Computed values

Q: What does rVV10 give for an antimony atom occupying a selenium lattice site (Sb(Se)) (site 4 of 7) in trigonal Mo3Se7TeV in P3m1 (1/21 substitution)?
A: The density of electronic states g(E) within roughly 0.4 eV on either side of the Fermi level is 0.332 states/eV per atom, the spin polarisation in the vicinity of the Fermi level is 2.23 %, the net spin magnetisation per cell is 2.893 Bohr magnetons and the max. atomic spin moment ms is 0.870 Bohr magnetons.

Task: estimate the SCAN+rVV10 result for V substituting for Nb (site 1 of 2) in HfNb2Si2C5 in Cm (1 in 6).
Answer: density of electronic states g(E) within roughly 0.4 eV on either side of the Fermi level 0.323 states/eV per atom

Task: estimate the PBEsol result for a neutral oxygen vacancy (V(O)) (next to 2 Nb) in trigonal K3Nb2O9Ti in P-3m1 (30 atoms per supercell).
Answer: density of electronic states g(E) within roughly 0.4 eV on either side of the Fermi level 0.001 states/eV per atom

Q: What does HSE06 give for tetragonal As2CsRu2 in I4/mmm?
A: The density of electronic states g(E) within roughly 0.4 eV on either side of the Fermi level is 0.556 states/eV per atom.

Q: What does LDA give for tetragonal Ir6RuV in P4/mmm?
A: The density of electronic states g(E) within roughly 0.4 eV on either side of the Fermi level is 0.939 states/eV per atom.

Q: What does MN15-L give for a neutral P interstitial in In2BPAs2 in Imm2 (30-atom cell)?
A: The density of electronic states g(E) within roughly 0.4 eV on either side of the Fermi level is 0.098 states/eV per atom.

Task: estimate the r2SCAN+SOC result for a neutral nitrogen vacancy (V(N)) in hexagonal Hf3N2Sn in P63/mmc (36 atoms per supercell).
Answer: density of electronic states g(E) within roughly 0.4 eV on either side of the Fermi level 0.300 states/eV per atom

Task: estimate the r²SCAN result for EuCdSn in P63mc (remark: doubtful).
Answer: density of electronic states g(E) within roughly 0.4 eV on either side of the Fermi level 1.372 states/eV per atom

Task: estimate the r²SCAN result for Mg substituting for Sn in Pd2Sn in Pnma (1 in 8).
Answer: density of electronic states g(E) within roughly 0.4 eV on either side of the Fermi level 0.307 states/eV per atom

Q: What does HSE06 give for orthorhombic CuPd14Pt in Amm2?
A: The density of electronic states g(E) within roughly 0.4 eV on either side of the Fermi level is 1.174 states/eV per atom.

Q: What does HISS give for a tetragonal Mn4NbP2(001) slab in P42/mnm (d_slab = 3.6 Å)?
A: The density of electronic states g(E) within roughly 0.4 eV on either side of the Fermi level is 0.617 states/eV per atom.

Q: What does r²SCAN give for a zirconium atom occupying a molybdenum lattice site (Zr(Mo)) in alpha-B2Mo in P6/mmm (x_Zr = 25%)?
A: The density of electronic states g(E) within roughly 0.4 eV on either side of the Fermi level is 0.385 states/eV per atom.

Q: What does PBEsol give for orthorhombic Mn2S4Sn in Cmmm?
A: The density of electronic states g(E) within roughly 0.4 eV on either side of the Fermi level is 0.234 states/eV per atom and the max. atomic spin moment ms is 4.102 Bohr magnetons.

Task: estimate the r²SCAN result for a neutral silicon vacancy (V(Si)) in orthorhombic Al3RhSc2Si2Y in Amm2 (36 atoms per supercell).
Answer: density of electronic states g(E) within roughly 0.4 eV on either side of the Fermi level 0.363 states/eV per atom

Q: What does HSE06 give for HfW2 in P63/mmc?
A: The density of electronic states g(E) within roughly 0.4 eV on either side of the Fermi level is 0.354 states/eV per atom.

Task: estimate the LDA result for an antimony atom occupying a cobalt lattice site (Sb(Co)) in trigonal AlCo2Si2 in P-3m1 (1/12 substitution).
Answer: density of electronic states g(E) within roughly 0.4 eV on either side of the Fermi level 0.292 states/eV per atom

Q: What does HSE06 give for a neutral gallium vacancy (V(Ga)) (next to 4 As) in monoclinic As3Ga3InN in Pm (32 atoms per supercell)?
A: The density of electronic states g(E) within roughly 0.4 eV on either side of the Fermi level is 0.089 states/eV per atom.

Task: estimate the HSEsol result for Zr8Ir3Rh3Co2 in Cm.
Answer: density of electronic states g(E) within roughly 0.4 eV on either side of the Fermi level 0.454 states/eV per atom

Task: estimate the EV93 result for rhombohedral As2CuFeO6 in R3 (remark: doubtful: the cells may be in different spin or electronic states, so their differences needn't come from the stated change).
Answer: density of electronic states g(E) within roughly 0.4 eV on either side of the Fermi level 0.326 states/eV per atom, spin polarisation in the vicinity of the Fermi level 12.97 % and max. atomic spin moment ms 2.897 Bohr magnetons

Q: What does LDA give for Ti2TaMoAl8 in Pmm2?
A: The density of electronic states g(E) within roughly 0.4 eV on either side of the Fermi level is 0.536 states/eV per atom.

Task: estimate the GAM result for an oxygen atom occupying a carbon lattice site (O(C)) (site 4 of 5) in orthorhombic C5CrMo2W2 in Amm2 (1/25 substitution).
Answer: density of electronic states g(E) within roughly 0.4 eV on either side of the Fermi level 0.201 states/eV per atom

Task: estimate the MS1 result for a neutral barium vacancy (V(Ba)) in rhombohedral Ba2Ga2SrZn2 in R-3m (28 atoms per supercell).
Answer: density of electronic states g(E) within roughly 0.4 eV on either side of the Fermi level 0.803 states/eV per atom

Task: estimate the MS-PBEl result for a copper atom occupying a titanium lattice site (Cu(Ti)) in cubic Cr2Ti in Fd-3m (1/8 substitution).
Answer: density of electronic states g(E) within roughly 0.4 eV on either side of the Fermi level 0.860 states/eV per atom

Q: What does BEEF-vdW give for a neutral Ag-on-Ti antisite (site 1 of 2) in Ti3AgS6 in P-31c (40-atom cell)?
A: The density of electronic states g(E) within roughly 0.4 eV on either side of the Fermi level is 0.483 states/eV per atom.

Q: What does r2SCAN+SOC give for monoclinic S2Sc6SeTe3 in C2/m?
A: The density of electronic states g(E) within roughly 0.4 eV on either side of the Fermi level is 0.469 states/eV per atom.

Task: estimate the LDA result for a lithium atom occupying a gold lattice site (Li(Au)) (6-fold site) in rhombohedral Au4PdY in R3m (1/16 substitution).
Answer: density of electronic states g(E) within roughly 0.4 eV on either side of the Fermi level 0.397 states/eV per atom

Task: estimate the HSE03 result for neutral antisite magnesium on the strontium sublattice (Mg(Sr)) in orthorhombic Mg4SrZn in Pmma (48 atoms per supercell).
Answer: density of electronic states g(E) within roughly 0.4 eV on either side of the Fermi level 0.426 states/eV per atom

Q: What does r²SCAN give for a rhombohedral Ni2Se3(0001) slab in R-3c (d_slab = 7.8 Å)?
A: The density of electronic states g(E) within roughly 0.4 eV on either side of the Fermi level is 0.643 states/eV per atom.

Q: What does PBEsol+SOC give for Eu substituting for Ba in BaPtGaSn2 in I4mm (1 in 5)?
A: The density of electronic states g(E) within roughly 0.4 eV on either side of the Fermi level is 0.536 states/eV per atom, the net spin magnetisation per cell is 6.742 Bohr magnetons, the max. atomic spin moment ms is 6.503 Bohr magnetons and the maximum absolute local orbital moment is 0.391 Bohr magnetons.

Q: What does HSE06 give for orthorhombic Ag7AuHf2 in Amm2?
A: The density of electronic states g(E) within roughly 0.4 eV on either side of the Fermi level is 0.462 states/eV per atom and the alloy formation enthalpy from the I4/mmm parent compounds HfAu4 and HfAg4 is 17.54 meV atom⁻¹.

Q: What does PBEsol give for Ag substituting for Cu in Zr3NiCu2Al3 in P31m (1 in 6)?
A: The density of electronic states g(E) within roughly 0.4 eV on either side of the Fermi level is 0.589 states/eV per atom.

Task: estimate the r²SCAN result for a neutral lanthanum vacancy (V(La)) in tetragonal LaSb2Ti in P4/nmm (32 atoms per supercell).
Answer: density of electronic states g(E) within roughly 0.4 eV on either side of the Fermi level 0.737 states/eV per atom